{"formula": "tetragonal SrTiO3", "sg": "I4/mcm", "case": "Tc on Ti's site, charge +2, spin 1/2, about C1 symmetry, nucleus: O with 1 Tc at 1.97 Å, 1 Ti at 1.98 Å and 2 Sr at 2.71 to 2.75 Å, 1.97 Å from the atom with the most spin", "xc": "r2SCAN on HSE06 geometries", "remark": "some of the distortion may be the host's own", "quadrupolar coupling constant χ of oxygen-17 [MHz]": -2.71, "spin-up minus spin-down electron count in the atom's Voronoi cell [electrons]": 0.058}
{"formula": "rutile tin dioxide", "sg": "No. 136", "case": "technetium substitutional on tin (Tc_Sn), charge +1, spin 1, about C2h symmetry, nucleus: O with 3 Sn at 2.05 to 2.08 Å, 3.79 Å from the atom with the most spin, mean of 4 alike", "xc": "r2SCAN on HSE06 geometries", "quadrupolar coupling constant χ of oxygen-17 [MHz]": 6.42, "spin-up minus spin-down electron count in the atom's Voronoi cell [electrons]": 0.011}
{"formula": "monoclinic HfO2", "sg": "P21/c", "case": "Mg on Hf's site next to Nb on Hf's site, charge 0, spin 1/2, about C1 symmetry, nucleus: O with 3 Hf at 2.05 to 2.19 Å, 2.63 Å from the atom with the most spin", "xc": "r2SCAN on HSE06 geometries", "remark": "this charge is never the stable one; the sign means little, as η is near 1", "quadrupolar coupling constant χ of oxygen-17 [MHz]": -1.67}
{"formula": "tetragonal hafnium silicate", "sg": "No. 141", "case": "nitrogen-nitrogen pair (N_O–N_O), charge +1, spin 1/2, about C1 symmetry, nucleus: O with 1 Si at 1.62 Å and 2 Hf at 2.07 to 2.40 Å, 2.62 Å from the atom with the most spin", "xc": "r2SCAN on HSE06 geometries", "remark": "a lower, rearranged state exists", "quadrupolar coupling constant χ of oxygen-17 [MHz]": -2.93, "spin-up minus spin-down electron count in the atom's Voronoi cell [electrons]": 0.032}
{"formula": "alpha-alumina", "case": "calcium-vacancy pair (Ca_Al–V_O), charge +2, spin 1/2, about C1 symmetry, nucleus: O with 3 Al at 1.89 to 2.02 Å and 1 Ca at 2.78 Å, with the most spin", "xc": "r2SCAN on HSE06 geometries", "quadrupolar coupling constant χ of oxygen-17 [MHz]": -11.0, "spin-up minus spin-down electron count in the atom's Voronoi cell [electrons]": 0.683}
{"formula": "monoclinic ZrO2", "sg": "P21/c", "case": "N on O's site next to N on O's site, charge -1, spin 1/2, on the O site with 4 Zr at a mean 2.21 Å and the O site with 4 Zr at a mean 2.21 Å, about Ci symmetry, nucleus: O with 4 Zr at 2.15 to 2.26 Å, 2.73 Å from the atom with the most spin, mean of 2 alike", "xc": "r2SCAN on HSE06 geometries", "remark": "this charge is never the stable one", "quadrupolar coupling constant χ of oxygen-17 [MHz]": -0.73, "spin-up minus spin-down electron count in the atom's Voronoi cell [electrons]": 0.006}
{"formula": "MgO", "sg": "Fm-3m", "case": "N on O's site next to a vacancy of Mg, charge 0, spin 1/2, about Cs symmetry, nucleus: O with 5 Mg at 1.99 to 2.06 Å, 2.99 Å from the atom with the most spin", "xc": "r2SCAN on HSE06 geometries", "remark": "this charge is never the stable one", "quadrupolar coupling constant χ of oxygen-17 [MHz]": 1.07, "spin-up minus spin-down electron count in the atom's Voronoi cell [electrons]": 0.028}
{"formula": "alpha-quartz GeO2", "sg": "P3121", "case": "Al on Ge's site next to N on O's site, charge +1, spin 1/2, about C1 symmetry, nucleus: O with 1 Al at 1.70 Å and 1 Ge at 1.71 Å, 2.56 Å from the atom with the most spin", "xc": "r2SCAN on HSE06 geometries", "quadrupolar coupling constant χ of oxygen-17 [MHz]": -5.26, "spin-up minus spin-down electron count in the atom's Voronoi cell [electrons]": 0.018}
{"formula": "hexagonal La2O3", "sg": "P-3m1", "case": "Ge on La's site next to Si on La's site, charge -1, spin 1/2, about C1 symmetry, nucleus: O with 3 La at 2.24 to 2.32 Å, 3.15 Å from the atom with the most spin", "xc": "r2SCAN on HSE06 geometries", "remark": "this charge is never the stable one", "quadrupolar coupling constant χ of oxygen-17 [MHz]": 1.09, "spin-up minus spin-down electron count in the atom's Voronoi cell [electrons]": 0.025}
{"formula": "anatase titanium dioxide", "case": "cobalt substitutional on titanium (Co_Ti), charge +2, spin 3/2, about C1 symmetry, nucleus: O with 3 Ti at 1.91 to 2.00 Å, 4.21 Å from the atom with the most spin, mean of 2 alike", "xc": "PBEsol on HSE06 geometries", "remark": "a lower, rearranged state exists; another electronic state than HSE06's; the sign means little, as η is near 1", "quadrupolar coupling constant χ of oxygen-17 [MHz]": -0.90}
{"formula": "α-quartz silica", "sg": "No. 154", "case": "sulfur-fluorine pair (S_O–F_i), charge 0, spin 1/2, about C1 symmetry, nucleus: O with 2 Si at 1.61 to 1.62 Å, 2.89 Å from the atom with the most spin", "xc": "r2SCAN on HSE06 geometries", "quadrupolar coupling constant χ of oxygen-17 [MHz]": -4.71, "spin-up minus spin-down electron count in the atom's Voronoi cell [electrons]": 0.038}
{"formula": "ordered Hf0.5Zr0.5O2", "sg": "No. 7", "case": "titanium-hydrogen pair (Ti_Hf–H_i), polar orthorhombic phase, Hf and Zr in alternate (001) planes, charge -2, spin 1/2, about C1 symmetry, nucleus: O with 1 Ti at 2.13 Å, 2 Zr at 2.14 to 2.25 Å and 1 Hf at 2.23 Å, 2.13 Å from the atom with the most spin", "xc": "r2SCAN on HSE06 geometries", "quadrupolar coupling constant χ of oxygen-17 [MHz]": -0.76, "spin-up minus spin-down electron count in the atom's Voronoi cell [electrons]": 0.015}
{"formula": "zircon (ZrSiO4)", "case": "nitrogen-yttrium pair (N_O–Y_Zr), charge 0, spin 1, about Cs symmetry, nucleus: O with 1 Si at 1.60 Å and 2 Zr at 2.14 to 2.28 Å, 2.7 Å from the atom with the most spin, mean of 2 alike", "xc": "r2SCAN on HSE06 geometries", "remark": "the sign means little, as η is near 1", "quadrupolar coupling constant χ of oxygen-17 [MHz]": -2.19}